Within harmonic transition-state theory on r2SCAN+rVV10//rev-vdW-DF2, CH₂CO* → CH₂C* + O* on Ir(211) (remark: the same calculation in rev-vdW-DF2 missed its lab check on barriers) is found to have a log10 of the forward rate constant in s⁻¹ (200 °C) of 7.3, a log10 of the forward rate constant in s⁻¹ (300 °C) of 8.0, a log10 of the forward rate constant in s⁻¹ (400 °C) of 8.5, a log10 of the backward rate constant in s⁻¹ (300 °C, per site at unit coverages) of 3.3 and a log10 of the reaction probability per collision from the gas (300 °C) of 0.0.

GeNb3S6 (space group P63/mcm) (r2SCAN structure) was studied in LAK + Boltzmann transport with a constant mean free path (remark: the same calculation in r2SCAN missed its lab check; so anisotropic that a polycrystal's value can lie far from the mean), where its ordinary weak-field Hall coefficient at 295 K (negative if electron-like) (field along a) equals 11.0 ×10⁻¹⁰ m³/C, its ordinary weak-field Hall coefficient at 295 K (negative if electron-like) (field along c) equals 14.8 ×10⁻¹⁰ m³/C and its ordinary weak-field Hall coefficient at 295 K (negative if electron-like) (averaged over directions) equals 12.3 ×10⁻¹⁰ m³/C.

The reaction Br* + H* → HBr (ligand's removal by adsorbed hydrogen; following HBr → Br* + H*) on unpassivated Mo(110) surface (1.12 nm² slab cell) was studied in rev-vdW-DF2//r2SCAN+rVV10 (remark: not checked against measurements; no saddle was found), where its activation barrier equals 3.06 eV.

Within LAK on r2SCAN geometries, an O atom (bonded to 1 In and 2 Ga; to 1 In, 2 Ga and 1 Zn without the defect; 2.88 Å from the defect) at an O vacancy (charge +2; the missing O was bonded to 1 In, 2 Ga and 1 Zn; nearest metals Ga at 2.4 Å, Zn at 2.5 Å, In at 2.5 Å, Ga at 2.8 Å and Ga at 3.6 Å) in amorphous In-Ga-Zn-O (In:Ga:Zn = 1:2:1) (remark: such values missed their lab check; a learned potential made the glass) is found to have a quadrupole coupling C_Q of ¹⁷O of 4.14 MHz.

Within HSE06+rVV10 on r2SCAN+rVV10 geometries, one Ti adatom on free-standing monolayer 1H-MoS₂ with one Mo replaced by Re (remark: the same calculation in r2SCAN+rVV10 missed its lab check) is found to have an energy relative to the free atom (at the transition state for passing through) of -1.49 eV and an energy relative to an adatom on the pristine sheet (at the transition state for passing through) of 0.73 eV.

the gas-phase reaction ZrCl4(AsH3) → ZrCl4 + AsH3 was studied in ωB97M(2)//PBE0-D3(BJ) (remark: not checked against measurements), where its bond dissociation enthalpy at 298 K equals 31.3 kJ/mol.

A pair made of a nitrogen dopant on an oxygen site and an indium vacancy in InGaZnO₄ (space group #10) (Ga and Zn ordered in rows, charge +2, C1 symmetry, atom: the defect's N, with 2 O as neighbours) was studied in DFT (r2SCAN), where its on-site force constant (stiffest axis, with all other atoms held) equals 51.4 eV/Å², its on-site force constant (middle axis, with all other atoms held) equals 46.4 eV/Å² and its on-site force constant (softest axis, with all other atoms held) equals 4.15 eV/Å².

The etch step (*O)3Si(NH2) + H2O(g) → (*O)3Si(OH) + NH3(g) (H2O replacing NH2) on OH-terminated SiO₂(101) (α-cristobalite, single silanols, 4.9 OH nm⁻²) (periodic slab with a lateral area of 1.63 nm²) was studied in RPBE//r2SCAN+rVV10 (remark: not checked against measurements), where its adsorption energy before reaction (negative if bound) equals -0.43 eV, its reaction energy (from the separated reactants to the separated products) equals -0.40 eV, its reaction energy (from the separated reactants to the separated products, at the best site found) equals -0.41 eV, its reaction energy (from the separated reactants to the adsorbed products, before desorption) equals -0.38 eV and its desorption energy of the gaseous product equals -0.02 eV.

Within ωB97X-D3(BJ), the gas-phase reaction Hf(CH3CH(CH3)O)4 + SiH3OH → Hf(CH3CH(CH3)O)3(OSiH3) + CH3CH(CH3)OH (second reactant: a molecular model of a lone silanol, in its smallest model; surface modeled: silica) is found to have a Hf-O distance (reacting bond in the first reactant) of 1.94 Å, a Hf-O Mayer bond order (reacting bond in the first reactant) of 1.00, a Hirshfeld charge on the Hf in the first reactant of 0.82 e, a H-O distance (reacting bond in the second reactant) of 0.96 Å and a H-O Mayer bond order (reacting bond in the second reactant) of 0.94.

Within r2SCAN+rVV10, a Pca2_1 Hf₀.₅Zr₀.₅O₂ (011) slab in vacuum (8 cation layers) (polar direction c, Hf/Zr/Hf/Zr plane sequence, each surface loses 3 O per 37 Å² cell and gains 2 F per O lost) (remark: not checked against measurements; includes the effect of the field from its faces' net charge) is found to have an excess energy per surface area (mean of both faces, relative to the crystal and free HF and H2O at 0 K) of -0.689 J/m² and an energy relative to the bulk monoclinic (P21/c) phase and free HF and H2O at 0 K of -162.7 meV per cation.

the gas-phase reaction YCp2(NHtBu) → YCp2 + NHtBu was studied in r2SCAN-D4//PBE0-D3(BJ) (remark: not checked against measurements), where its bond dissociation enthalpy at 298 K equals 366.8 kJ/mol.

the dissociation step *Co(CH₂CHCH₂)(CO)₂ → *Co(CO)₂ + *CH₂CHCH₂ on the (100) facet of CoSi terminated by both Co and Si was studied in rev-vdW-DF2 (remark: this method puts whole depositions too far uphill), where its reaction energy (each species adsorbed separately) equals -0.33 eV.

Within DFT-LDA, rutile TiO2 with 2 Y for Ti and 1 O vacancy in 8 formula units (lowest arrangement found, (110) film clamped to the lattice of MoO2, space group C2, the ideal rutile cell's axes a ≤ b) (remark: the same calculation in PBEsol on the r2SCAN+rVV10 structure missed its lab check; the rutile cell is partly reconstructed; functionals give different space groups; for one orientation of the dopants) is found to have an optical permittivity along a of 5.20, an optical permittivity along b of 5.20 and an optical permittivity along c of 5.70.

Within LDA + Landauer transport, the TiB₂ (314̄1) twin boundary (AlB₂ type) (remark: the same calculation in r2SCAN missed its lab check on pure metals' clean boundaries; its magnetic state is unsure) is found to have a specific resistance of 3.75 fΩ m², a mean electron reflection probability of 56.3 % and a Landauer conductance per area of 0.1501 ×10¹⁵ S/m².

Within rev-vdW-DF2//r2SCAN+rVV10, the reaction [C2H3O2]* + MoF6 → F* + [C2H3O2]MoF5 at a full inhibitor layer of acetic acid (bound by AcOH + NH2* → C2H3O2* + NH3; 4.3 per nm²), less one molecule per cell, on amorphous Si3N4 with 4.3 NH2 and 4.3 NH per nm² (1.16 nm² cell) (remark: not checked against measurements; its edge-sharing tetrahedra may be unusually reactive; one patch of a glass that a learned potential made; the slab has a lower form) is found to have a reaction energy (from the separated reactants to the separated products) of -0.09 eV.

A nitrogen vacancy in sinoite (Si₂N₂O) (net magnetization 0 μB (q = +3), 1 μB (q = +2)) was studied in HISS (remark: the same atoms are lower as another defect; one charge is never the lowest (negative U); such values missed their lab check), where its relaxation energy (charge +3, from the geometry of charge +2) equals 2.29 eV and its relaxation energy (charge +2, from the geometry of charge +3) equals 2.87 eV.

a single gas-phase pair of neutral Ne and Sn atoms (spin-polarized (unrestricted), lowest state found) was studied in scalar-relativistic r2SCAN, where its expectation value of S² (0.5 Å apart) equals 0.00, its expectation value of S² (0.6 Å apart) equals 0.00, its expectation value of S² (0.7 Å apart) equals 0.00, its expectation value of S² (0.8 Å apart) equals 0.00, its expectation value of S² (0.9 Å apart) equals 2.01 and its expectation value of S² (1 Å apart) equals 2.02.

Within PBE0-D3(BJ) on r2SCAN+rVV10 geometries, one Ar atom in amorphous H₁₂Si₁₀₈ (a-Si:H, 10 at.% H) (passing through the 11-membered silicon ring at one cell's bottleneck, centered 1.8 Å from the nearest atom of the glass before gas insertion, closest approach Ar to H 2.40 Å) (remark: not checked against measurements; a learned potential made the glass; bonds of the glass change) is found to have a barrier to permeation (highest point of the easiest path through the glass, relative to the free gas) of 3.88 eV and a barrier to diffusion (highest point of the easiest path through the glass, relative to the lowest site) of 4.09 eV.

gaseous Se(SH)2 (name: bis(sulfanyl)selenium) was studied in ωB97M-V without VV10//ωB97X-D3(BJ) (remark: not checked against measurements), where its mean static electronic polarizability equals 11.0 Å³.

An F atom (in F5Mo; bonded to Mo, and to Ru of the surface; F-Mo 2.11 Å, F-surface Ru 2.16 Å; one of 2 alike) of the adsorbed product of the step MoF6 → MoF5* + F* on uncovered (0001) face of ruthenium (adsorbed at an areal density of 0.99/nm²) was studied in PBEsol ΔSCF on r2SCAN+rVV10 geometries (remark: not checked against measurements; the product may have lower forms), where its core-level F 1s binding-energy shift (relative to F bonded to Mo in gaseous MoF6, after adding the adsorbate-free surface's work function) equals -4.47 eV.

Within a collision-limit estimate on PBE0-D3(BJ), the gas-phase reaction GaH3(PMe3) → GaH3 + PMe3 (remark: not checked against measurements) is found to have a log10 of an upper bound on the high-pressure rate constant in s⁻¹ (200 °C) of 5.1, a log10 of an upper bound on the high-pressure rate constant in s⁻¹ (300 °C) of 7.2 and a log10 of an upper bound on the high-pressure rate constant in s⁻¹ (400 °C) of 8.6.

Within DFT (r2SCAN), interstitial B at the coincidence interface of C54 TiSi2(001) with bcc Ta(110) (one solute atom per 1.18 nm², matched at 6:15 surface cells, rotated by 10.7°, Ta strained by 1.6% and 0.2%, with a the shortest axis and c the longest) (remark: not checked against measurements; an idealized interface, with no sites tried inside the Ta; the conductor would break within itself first) is found to have a free-surface segregation energy from an interstitial site in bulk TiSi2 (negative if bound) (solute on the Ta fracture surface) of -1.09 eV.

Within DFT (r2SCAN), a zirconium dopant on a lithium site in ferroelectric LiTaO₃ (space group #161) is found to have a distance from the Zr atom to its nearest neighbour, O (charge +3) of 2.04 Å, a displacement of the Zr atom from the lattice site (charge +3) of 0.08 Å, a distance from the Zr atom to its nearest neighbour, O (charge +2) of 2.04 Å, a displacement of the Zr atom from the lattice site (charge +2) of 0.13 Å, a distance from the Zr atom to its nearest neighbour, O (charge +1) of 2.09 Å and a displacement of the Zr atom from the lattice site (charge +1) of 0.22 Å.

Within r2SCAN+rVV10, zinc-blende-type AlN alloyed with Lu at a cation fraction of 41.7% (zero pressure, one Al₂₈Lu₂₀N₄₈ SQS) (remark: the same calculation in HSE06 missed its lab check) is found to have a calculated band gap (counting any defect levels) of 3.0 eV.